DFT results

| Formula | Space group | Case | Functional | Result | expt. |
|---|---|---|---|---|---|
| Co (cobalt metal) | Fm-3m | - | r2SCAN meta-GGA | magnetic moment per atom 1.82 μ_B/atom | saturation moment per atom 1.7 μB (close-packed cubic) |
| Zr4I4Br3Cl | P1 | - | HSE06+D3(BJ) | formation energy -1.52 eV/atom | - |
| SrNiAgGe (100) | P4/nmm | 4.0 Å film | DFT (PBEsol) | mean density of states in a window of roughly ±0.2 eV centred on EF 0.924 states/eV per atom | - |
| LaPdGe2Si | - | (100) thin film, about 11 Å thick (on the ordered crystal's own axes), with Y for the outermost La | vdW-DF2 | calculated bandgap 0.00 eV | - |
| Nb4InTe4Se4 (001) | F-43m | 16.5 Å film | HSE06 hybrid DFT | mean density of states in a window of roughly ±0.2 eV centred on EF 0.317 states/eV per atom | - |
| Sc3RuCo2Ga3 | P31m | neutral Ru-on-Ga antisite (Ru_Ga), 27-atom cell | r2SCAN meta-GGA | mean density of states in a window of roughly ±0.4 eV centred on EF 0.717 states/eV per atom; near-EF spin polarization -16.62 %; total magnetization of the cell 4.782 Bohr magnetons; maximum site-projected spin moment 1.329 Bohr magnetons | - |
| Hf2CrN3 | P-3m1 | - | r2SCAN meta-GGA | mean density of states in a window of roughly ±0.4 eV centred on EF 0.277 states/eV per atom; near-EF spin polarization -21.66 %; maximum site-projected spin moment 2.218 Bohr magnetons | - |
| HfMoN | P4/nmm | substitutional Zr impurity at the Hf site (Zr_Hf), 12.5% Zr | r2SCAN meta-GGA | lattice constant a 3.184 Å; c-axis length 7.803 Å; mean distance between the dopant and its 5 nearest neighbours 2.280 Å; change in average atomic volume 0.296 % | - |